{"compound": "Cd₄Mg₂S₃Se₃", "space_group": "#156", "system": "4.5 GPa", "method": "PBEsol", "lowest zone-center optical phonon frequency (negative if imaginary) [1/cm]": 19.13}
{"compound": "Mn₄RuTa", "space_group": "#216", "system": "ε_biax = -1% in the (111) plane", "method": "r²SCAN", "lowest zone-center optical phonon frequency (negative if imaginary) [1/cm]": 109.9}
{"compound": "Pb4ZnSe2Te3", "space_group": "R3m", "method": "r²SCAN", "lowest zone-center optical phonon frequency (negative if imaginary) [1/cm]": -27.32}
{"compound": "Hf₄N", "space_group": "#65", "system": "fixed Ti₄N cell", "method": "MACE-MPA-0 (machine-learned potential)", "lowest zone-center optical phonon frequency (negative if imaginary) [1/cm]": -45.70}
{"compound": "AsPdSc", "space_group": "#216", "method": "PBEsol", "lowest zone-center optical phonon frequency (negative if imaginary) [1/cm]": 182.5, "birefringence n∥ − n⊥ relative to the optic axis": 0.000}
{"compound": "Pd₄Ti", "space_group": "#87", "system": "fixed CrPd₄ cell", "method": "PBEsol", "lowest zone-center optical phonon frequency (negative if imaginary) [1/cm]": 132.5}
{"compound": "S₂Sb", "space_group": "#12", "method": "r²SCAN+D3(BJ)", "lowest zone-center optical phonon frequency (negative if imaginary) [1/cm]": 45.43}
{"compound": "3R-MoSSe", "system": "2 GPa", "method": "GFN1-xTB (tight binding)", "remark": "doubtful: it relaxed to a cell whose proportions differ from the given one's by over 8%", "lowest zone-center optical phonon frequency (negative if imaginary) [1/cm]": 174.2}